Computed values

1. SnNpKCl$_6$ in P$\bar{3}$1c: r2SCAN+U enthalpy of formation -1.93 eV atom⁻¹
2. PtNiCuO$_4$ in Imma: r2SCAN+U enthalpy of formation -0.88 eV atom⁻¹
3. SnPd$_2$Sb in Pmma: r²SCAN enthalpy of formation -0.47 eV atom⁻¹
4. DySmNBrCl$_2$ in C2/m: r2SCAN+rVV10 enthalpy of formation -2.41 eV atom⁻¹
5. YbP5 in P21: r²SCAN enthalpy of formation -0.54 eV atom⁻¹
6. Ir$_3$MnZr$_2$Si$_4$ in P$\bar{4}$m2: r²SCAN enthalpy of formation -0.90 eV atom⁻¹
7. Sr5Ca2Sn3N2 in Cmmm: r²SCAN enthalpy of formation -0.85 eV atom⁻¹
8. CuNiMn$_2$N in P4/mmm: r²SCAN enthalpy of formation -0.29 eV atom⁻¹